Computed values

crystal & system & functional & remark & result \\
\hline
Al$_2$O$_3$ layer on the (110) surface of In$_{0.5}$Ga$_{0.5}$As & Ga dangling bond (backed by three As) (charge +1; 1.3 Å into the In0.5Ga0.5As from the interface; nearest its centre are Ga at 0.0 Å, As at 2.4 Å and As at 2.5 Å) in a stack & PBEsol on HSE06 geometries & atoms' shifts narrowly missed their lab check; one small model of the interface; the alloy is an ordered stand-in & average initial-state Ga 2p BE shift due to the defect for 2 atoms 4.1 Å from its center 0.29 eV; initial-state In 3d binding energy shift due to the defect, for a single atom 4.2 Å from the defect centre 0.26 eV; initial-state In 3d binding energy shift due to the defect, for a single atom 4.3 Å from the defect centre 0.25 eV; initial-state O 1s binding energy shift due to the defect, for a single atom 4.3 Å from the defect centre 0.21 eV; average initial-state As 3d BE shift due to the defect for 2 atoms 4.3 Å from its center 0.22 eV; initial-state As 3d binding energy shift due to the defect, for a single atom 4.5 Å from the defect centre 0.20 eV \\
SiO$_2$ on the polar planes of GaN & N vacancy (charge -1; 5.9 Å into the GaN from the interface at the N face (000-1) of GaN; nearest its centre are Ga at 1.8 Å, Ga at 1.8 Å and Ga at 1.8 Å) in a stack & PBEsol on HSE06 geometries & atoms' shifts narrowly missed their lab check; one small model of the interface & initial-state Ga 2p BE shift due to the defect for the atom with the lower of 2 distinct values 1.8 Å from its center -0.33 eV; defect-induced ΔE$_B$(Ga 2p) (initial state, averaged over 2 atoms 1.8 Å from the defect center, higher of 2 distinct values there) -0.25 eV; initial-state Ga 2p binding energy shift due to the defect, for a single atom 1.9 Å from the defect centre -0.34 eV; average initial-state N 1s BE shift due to the defect for 3 atoms 3.0 Å from its center -0.22 eV; initial-state N 1s BE shift due to the defect for the atom with the lower of 2 distinct values 3.1 Å from its center -0.30 eV; initial-state N 1s core-level shift (CLS) in binding energy due to the defect for a single atom at 3.1 Å from its centre (higher in value of 2 inequivalent sites there) -0.23 eV \\